compound & symmetry & system & functional & remark & result \\
\hline
rocksalt magnesium oxide & - & substitutional As impurity at the O site & hybrid DFT (HSE06) & - & distance from the As atom to its nearest neighbour, O (charge +5) 1.74 Å; displacement of the As atom from the lattice site (charge +5) 1.41 Å; distance from the As atom to its nearest neighbour, O (charge +4) 1.77 Å; displacement of the As atom from the lattice site (charge +4) 1.50 Å; distance from the As atom to its nearest neighbour, O (charge +3) 1.83 Å; displacement of the As atom from the lattice site (charge +3) 1.43 Å \\
bromellite (beryllium oxide) & - & substitutional As impurity at the O site & hybrid DFT (HSE06) & - & distance from the As atom to its nearest neighbour, O (charge +5) 1.76 Å; displacement of the As atom from the lattice site (charge +5) 1.23 Å; distance from the As atom to its nearest neighbour, O (charge +3) 1.87 Å; displacement of the As atom from the lattice site (charge +3) 0.42 Å; distance from the As atom to its nearest neighbour, Be (charge +2) 2.18 Å; displacement of the As atom from the lattice site (charge +2) 0.18 Å \\
low quartz (silica) & - & substitutional As impurity at the O site & DFT (r2SCAN) & - & distance from the As atom to its nearest neighbour, O (charge +4) 1.93 Å; displacement of the As atom from the lattice site (charge +4) 1.49 Å; distance from the As atom to its nearest neighbour, O (charge +3) 1.99 Å; displacement of the As atom from the lattice site (charge +3) 1.42 Å; distance from the As atom to its nearest neighbour, O (charge +2) 2.07 Å; displacement of the As atom from the lattice site (charge +2) 1.10 Å \\
cubic Y2O3 & Ia-3 & interstitial As & DFT (r2SCAN) & - & distance from the As atom to its nearest neighbour, O (charge +5) 1.87 Å; distance from the As atom to its nearest neighbour, O (charge +3) 1.81 Å; distance from the As atom to its nearest neighbour, O (charge -1) 1.98 Å; distance from the As atom to its nearest neighbour, Y (charge -3) 2.52 Å \\
rhombohedral lanthanum aluminate & R-3c & substitutional As impurity at the Al site & hybrid DFT (HSE06) & - & distance from the As atom to its nearest neighbour, O (charge +2) 1.82 Å; displacement of the As atom from the lattice site (charge +2) 0.00 Å; distance from the As atom to its nearest neighbour, O (charge 0) 2.04 Å; displacement of the As atom from the lattice site (charge 0) 0.00 Å \\
rhombohedral BaTiO3 & R3m & As on O's site & DD-RSH-CAM & - & distance from the As atom to its nearest neighbour, O (charge +5) 1.84 Å; displacement of the As atom from the lattice site (charge +5) 0.57 Å; distance from the As atom to its nearest neighbour, O (charge +3) 1.79 Å; displacement of the As atom from the lattice site (charge +3) 1.02 Å; distance from the As atom to its nearest neighbour, O (charge +1) 1.91 Å; displacement of the As atom from the lattice site (charge +1) 0.29 Å \\
cassiterite (tin dioxide) & - & As at an interstitial site & hybrid DFT (HSE06) & the guest may have taken a host atom's site & distance from the As atom to its nearest neighbour, O (charge +3) 1.74 Å \\
ceria (CeO2) & Fm-3m & substitutional As impurity at the O site & hybrid DFT (HSE06) & this charge state isn't settled & distance from the As atom to its nearest neighbour, O (charge +1) 1.85 Å; displacement of the As atom from the lattice site (charge +1) 0.30 Å; distance from the As atom to its nearest neighbour, Ce (charge -1) 2.61 Å; displacement of the As atom from the lattice site (charge -1) 0.00 Å \\
orthorhombic ordered Mg0.5Zn0.5O & Pmc21 & substitutional As impurity at the Zn site, an ordered alloy & hybrid DFT (HSE06) & this charge state isn't settled & distance from the As atom to its nearest neighbour, O (charge +3) 1.70 Å; displacement of the As atom from the lattice site (charge +3) 0.03 Å; distance from the As atom to its nearest neighbour, O (charge +1) 1.81 Å; displacement of the As atom from the lattice site (charge +1) 0.04 Å \\
HfZrO4 & Cmmm & As on Zr's site & DD-RSH-CAM & - & distance from the As atom to its nearest neighbour, O (charge +1) 1.85 Å; displacement of the As atom from the lattice site (charge +1) 0.00 Å; distance from the As atom to its nearest neighbour, O (charge -1) 1.83 Å; displacement of the As atom from the lattice site (charge -1) 0.32 Å \\
t-zirconia & - & substitutional As impurity at the O site & DD-RSH-CAM & - & distance from the As atom to its nearest neighbour, O (charge +7) 1.77 Å; displacement of the As atom from the lattice site (charge +7) 1.67 Å; distance from the As atom to its nearest neighbour, O (charge +1) 1.88 Å; displacement of the As atom from the lattice site (charge +1) 0.42 Å; distance from the As atom to its nearest neighbour, Zr (charge -1) 2.46 Å; displacement of the As atom from the lattice site (charge -1) 0.39 Å \\
zircon-type hafnium silicate & - & substitutional As impurity at the Hf site & DFT (r2SCAN) & - & distance from the As atom to its nearest neighbour, O (charge -3) 2.13 Å; displacement of the As atom from the lattice site (charge -3) 0.24 Å \\
monoclinic gallium oxide & - & substitutional As impurity at the Ga site, on the 4i site with 6 O neighbours at a mean 2.00 Å & DD-RSH-CAM & - & distance from the As atom to its nearest neighbour, O (charge +2) 1.80 Å; displacement of the As atom from the lattice site (charge +2) 0.04 Å; distance from the As atom to its nearest neighbour, O (charge 0) 1.82 Å; displacement of the As atom from the lattice site (charge 0) 0.18 Å \\
rhombohedral PZT 50/50 (Pb2ZrTiO6) & R3m & substitutional As impurity at the Ti site & DD-RSH-CAM & - & distance from the As atom to its nearest neighbour, O (charge +1) 1.80 Å; displacement of the As atom from the lattice site (charge +1) 0.13 Å; distance from the As atom to its nearest neighbour, O (charge -1) 1.78 Å; displacement of the As atom from the lattice site (charge -1) 0.43 Å \\
sapphire (alumina) & - & substitutional As impurity at the O site & DD-RSH-CAM & - & distance from the As atom to its nearest neighbour, O (charge +5) 1.69 Å; displacement of the As atom from the lattice site (charge +5) 1.19 Å; distance from the As atom to its nearest neighbour, O (charge +3) 1.78 Å; displacement of the As atom from the lattice site (charge +3) 1.21 Å; distance from the As atom to its nearest neighbour, O (charge +1) 1.94 Å; displacement of the As atom from the lattice site (charge +1) 0.68 Å \\
t-hafnium oxide & - & substitutional As impurity at the O site & hybrid DFT (HSE06) & - & distance from the As atom to its nearest neighbour, O (charge +7) 1.76 Å; displacement of the As atom from the lattice site (charge +7) 1.66 Å; distance from the As atom to its nearest neighbour, O (charge +5) 1.76 Å; displacement of the As atom from the lattice site (charge +5) 1.58 Å; distance from the As atom to its nearest neighbour, O (charge +1) 1.91 Å; displacement of the As atom from the lattice site (charge +1) 0.47 Å \\